When diffusion of the pair of substitutional Ni and a vacancy on Si sites in bulk C11b WSi2 is calculated with r2SCAN (remark: not checked against measurements), the activation energy for migration is 0.53 eV.
We ran optB86b-vdW on r2SCAN geometries on vanadium interstitial migration in orthorhombic TiSi2 (titanium disilicide) in Cmcm, #63 (a < c < b) (remark: not checked against measurements) and found that its energy barrier for migration parallel to [100] is 2.25 eV, its migration barrier within the (010) plane is 2.39 eV, its upper limit on the migration energy for diffusion in all three dimensions is 3.15 eV and its formation energy of the highest transition state for V migration, referenced to bulk V is 4.86 eV.
When vacancy-mediated Cd diffusion in hexagonal TaN (tantalum mononitride) in P-6m2, #187 (substituting for Ta, as a complex with a vacant Ta site) is calculated with PBEsol on r2SCAN geometries (remark: not checked against measurements; activation energies built on it missed their lab check), the migration barrier within the (001) plane is 3.59 eV, the upper limit on the migration energy for diffusion in all three dimensions is 4.27 eV and the peak energy of the highest impurity–vacancy exchange step, measured from the most strongly bound impurity–vacancy pair is 1.56 eV.
We ran RPBE on diffusion of the interstitial N along the coincidence interface of Al3Sc(111) with Ti-terminated TiN(111) (matched at 1:4 surface cells, rotated by 0°, TiN strained by -3.4% and -3.4%) (remark: the same calculation in r2SCAN missed its lab check; an idealized interface) and found that its migration activation energy Ea,m parallel to [10-1] is 1.50 eV, its migration activation energy Ea,m parallel to [-12-1] is 1.50 eV, its excess migration barrier over bulk for the easiest direction is 0.60 eV and its migration barrier in the easiest direction minus the bulk's, plus the segregation energy is -0.31 eV.
We ran optB86b-vdW on r2SCAN geometries on vacancy-mediated Y diffusion in trigonal Ta2N (tantalum heminitride) in P-31m, #162 (substituting for Ta, as a complex with a vacant Ta site) (remark: not checked against measurements; activation energies built on it missed their lab check) and found that its migration barrier within the (001) plane is 3.56 eV, its upper limit on the migration energy for diffusion in all three dimensions is 4.11 eV and its peak energy of the highest impurity–vacancy exchange step, measured from the most strongly bound impurity–vacancy pair is 2.31 eV.
When Na interstitial migration in hexagonal tantalum aluminum carbide Ta2AlC in P63/mmc, #194 is calculated with optB86b-vdW on r2SCAN geometries (remark: not checked against measurements), the migration barrier within the (001) plane is 0.19 eV, the upper limit on the migration energy for diffusion in all three dimensions is 8.28 eV and the formation energy of the highest transition state for Na migration, referenced to bulk Na is 4.82 eV.
When Zn interstitial migration in hexagonal titanium aluminum carbide Ti2AlC in P63/mmc, #194 is calculated with r2SCAN (remark: not checked against measurements), the migration barrier within the (001) plane is 0.36 eV, the upper limit on the migration energy for diffusion in all three dimensions is 7.11 eV and the formation energy of the highest transition state for Zn migration, referenced to bulk Zn is 0.80 eV.
When Sc interstitial migration in cubic WN (tungsten mononitride) in Pm-3m, #221 is calculated with r2SCAN (remark: not checked against measurements; a structure wasn't relaxed in its final electronic state; a lower path may be missing), the migration barrier in all three dimensions is 7.39 eV and the formation energy of the highest transition state for Sc migration, referenced to bulk Sc is 4.89 eV.
We ran PBEsol on Ta interstitial migration in cubic boron monoarsenide (path: the lowest for long-range travel, charge 0) (remark: not checked against measurements) and found that its migration energy barrier is 3.15 eV.
When vacancy-mediated La diffusion in cubic Al (aluminium) in Fm-3m, #225 (substituting for Al, as a complex with a vacant Al site) is calculated with PBEsol on r2SCAN geometries (remark: not checked against measurements), the migration barrier in all three dimensions is 0.65 eV, the peak energy of the highest impurity–vacancy exchange step, measured from the most strongly bound impurity–vacancy pair is 0.04 eV and the vacancy–solute binding energy, positive for attraction is 0.60 eV.
When Pd migration by the vacancy mechanism in ZrN in Fm-3m (on N's site, paired with a vacancy of N) is calculated with RPBE on r2SCAN geometries (remark: not checked against measurements; activation energies built on it missed their lab check), the migration barrier in all three dimensions is 3.12 eV and the peak energy of the highest impurity–vacancy exchange step, measured from the most strongly bound impurity–vacancy pair is 2.36 eV.
When Ru migration by the interstitial mechanism in Ta5N6 in P63/mcm is calculated with r2SCAN (remark: not checked against measurements; the ideal crystal is unstable in this method; a lower path may be missing; may be a little too low, as the path may rely on the cell's periodic images), the migration barrier within the (001) plane is 3.24 eV, the upper limit on the migration energy for diffusion in all three dimensions is 4.67 eV and the formation energy of the highest transition state for Ru migration, referenced to bulk Ru is 7.49 eV.
We ran PBEsol on r2SCAN geometries on V migration by the interstitial mechanism in Nb2N in P-31m (remark: not checked against measurements) and found that its migration barrier within the (001) plane is 0.41 eV, its upper limit on the migration energy for diffusion in all three dimensions is 0.65 eV, its formation energy of the highest transition state for V migration, referenced to bulk V is 6.15 eV, its ΔE (true interstitial − most stable form, on a host atom's site) is 0.00 eV and its Em for the direct interstitial mechanism, solute never residing on a host site is 0.41 eV.
When Ag migration by the vacancy mechanism in IrSi in Pnma (on Ir's site, paired with a vacancy of Ir, axes b < a < c) is calculated with PBEsol on r2SCAN geometries (remark: not checked against measurements; an upper bound; activation energies built on it missed their lab check), the energy barrier for migration parallel to [010] is 3.16 eV, the upper estimate of the hopping barrier for two-dimensional migration within the (001) plane is 3.55 eV, the upper limit on the migration energy for diffusion in all three dimensions is 3.59 eV and the peak energy of the highest impurity–vacancy exchange step, measured from the most strongly bound impurity–vacancy pair is 2.52 eV.
We ran HSE06 on diffusion of the O self-interstitial along the (10-14) twin boundary in corundum Al2O3 (charge 0) (remark: the same calculation in r2SCAN missed its lab check) and found that its migration activation energy Ea,m parallel to [-12-10] is 2.27 eV, its migration activation energy Ea,m parallel to [-2021] is 2.27 eV, its excess migration barrier over bulk for the easiest direction is 0.78 eV and its migration barrier in the easiest direction minus the bulk's, plus the segregation energy is -1.34 eV.
We ran optB86b-vdW on r2SCAN geometries on vacancy-mediated K diffusion in trigonal Ni2Al3 intermetallic in P-3m1, #164 (substituting for Al, as a complex with a vacant Al site) (remark: not checked against measurements; an upper bound; activation energies built on it missed their lab check) and found that its migration barrier within the (001) plane is 3.23 eV and its upper limit on the migration energy for diffusion in all three dimensions is 3.92 eV.
We ran PBEsol on diffusion of the Mo vacancy along the coincidence interface of tetragonal MoSi2(110) with Ti(0001) (matched at 4:9 surface cells, rotated by 0.1°, Ti strained by 2.8% and 2.5%) (remark: the same calculation in r2SCAN missed its lab check; an idealized interface; metastable, as the host can rebuild around the defect) and found that its migration activation energy Ea,m parallel to [-111] is 3.47 eV, its migration barrier in the plane, perpendicular to [-111] is 3.47 eV, its excess migration barrier over bulk for the easiest direction is -2.15 eV and its migration barrier in the easiest direction minus the bulk's, plus the segregation energy is -4.47 eV.
We ran optB86b-vdW on r2SCAN geometries on vacancy-mediated Os diffusion in tetragonal Ru2Al3 intermetallic in I4/mmm, #139 (substituting for Al, as a complex with a vacant Al site) (remark: not checked against measurements; an upper bound; activation energies built on it missed their lab check) and found that its migration barrier within the (001) plane is 1.01 eV, its upper limit on the migration energy for diffusion in all three dimensions is 2.74 eV and its peak energy of the highest impurity–vacancy exchange step, measured from the most strongly bound impurity–vacancy pair is 0.66 eV.
When Sn migration by the interstitial mechanism in ZrB2 in P6/mmm is calculated with optB86b-vdW on r2SCAN geometries (remark: not checked against measurements; a lower path may be missing), the migration barrier within the (001) plane is 3.69 eV, the upper limit on the migration energy for diffusion in all three dimensions is 6.30 eV and the Em for the direct interstitial mechanism, solute never residing on a host site is 1.97 eV.
We ran optB86b-vdW on r2SCAN geometries on vacancy-mediated Pd diffusion in cubic OsAl intermetallic in Pm-3m, #221 (substituting for Os, as a complex with a vacant Os site) (remark: not checked against measurements; an upper bound; activation energies built on it missed their lab check) and found that its migration barrier in all three dimensions is 2.95 eV and its peak energy of the highest impurity–vacancy exchange step, measured from the most strongly bound impurity–vacancy pair is 2.10 eV.
We ran PBEsol on diffusion of the interstitial C along the coincidence interface of IrAl(110) with Ta-terminated WC-type TaN(0001) (9:16 heterointerface supercell, azimuthal angle 5.9°, misfit strain of -0.4% and -4.2% accommodated in TaN) (remark: the same calculation in r2SCAN missed its lab check; an idealized interface) and found that its migration activation energy Ea,m parallel to [001] is 2.45 eV, its migration activation energy Ea,m parallel to [1-10] is 2.45 eV, its excess migration barrier over bulk for the easiest direction is 2.23 eV and its migration barrier in the easiest direction minus the bulk's, plus the segregation energy is -1.81 eV.
When vacancy-mediated Hf diffusion in cubic CoSi2 (cobalt disilicide) in Fm-3m, #225 (initial configuration Hf on Co site plus V(Co), ground-state pair has Hf shifted to the Si site) is calculated with PBEsol on r2SCAN geometries (remark: not checked against measurements; a structure wasn't relaxed in its final electronic state; an upper bound; activation energies built on it missed their lab check), the migration barrier in all three dimensions is 2.89 eV and the peak energy of the highest impurity–vacancy exchange step, measured from the most strongly bound impurity–vacancy pair is 2.03 eV.
When Rh interstitial migration in cubic HfC (hafnium monocarbide) in Fm-3m, #225 is calculated with PBEsol on r2SCAN geometries (remark: not checked against measurements), the migration barrier in all three dimensions is 1.72 eV, the formation energy of the highest transition state for Rh migration, referenced to bulk Rh is 8.96 eV, the ΔE (true interstitial − most stable form, on a host atom's site) is 1.22 eV and the Em for the direct interstitial mechanism, solute never residing on a host site is 0.50 eV.
We ran RPBE on r2SCAN geometries on vacancy-mediated Au diffusion in hexagonal NbN (niobium mononitride) in P-6m2, #187 (substituting for Nb, as a complex with a vacant Nb site) (remark: not checked against measurements; activation energies built on it missed their lab check) and found that its migration barrier within the (001) plane is 2.51 eV, its upper limit on the migration energy for diffusion in all three dimensions is 3.33 eV and its peak energy of the highest impurity–vacancy exchange step, measured from the most strongly bound impurity–vacancy pair is 1.66 eV.